## Ca9TeSe2C9 [P-62m]
AM05 results
remark: doubtful: it includes the strain energy of another functional's geometry
enthalpy of mixing ΔH_mix from the P-6m2 end members Ca3SeC3 and Ca3TeC3: 2.358 meV/atom